{"formula": "Na3Hg5Sb", "sg": "P6_3/mcm, no. 193", "xc": "r2SCAN meta-GGA", "share of sunlight that a flat surface absorbs [%]": 36, "plasmonic quality −ε1/ε2 at 300 nm": 0.54, "reflectance at 300 nm [%]": 49, "transmittance of daylight through a film 10 nm thick [%]": 27, "contrast of the reflectance between polarisations at 300 nm [points]": 4, "ratio of the second-greatest to the greatest of the three principal plasma energies": 0.49}
{"formula": "Cu5SnSb3", "sg": "Imm2, no. 44", "xc": "r2SCAN+rVV10", "share of sunlight that a flat surface absorbs [%]": 23, "plasmonic quality −ε1/ε2 at 633 nm": 1.14, "reflectance at 633 nm [%]": 77, "transmittance of daylight through a film 10 nm thick [%]": 23, "contrast of the reflectance between polarisations at 633 nm [points]": 2, "mean ε2 of the transitions between bands from 800 to 2500 nm": 69.7}
{"formula": "BaCu6P2", "sg": "P4/mmm, no. 123", "xc": "r2SCAN meta-GGA", "share of sunlight that a flat surface absorbs [%]": 50, "plasmonic quality −ε1/ε2 at 800 nm": 0.00, "reflectance at 800 nm [%]": 46, "transmittance of daylight through a film 10 nm thick [%]": 36, "contrast of the reflectance between polarisations at 800 nm [points]": 13, "ratio of the second-greatest to the greatest of the three principal plasma energies": 1}
{"formula": "Y2HS2", "sg": "P63/mmc", "xc": "r2SCAN+rVV10", "share of sunlight that a flat surface absorbs [%]": 64, "plasmonic quality −ε1/ε2 at 633 nm": 0.00, "reflectance at 633 nm [%]": 28}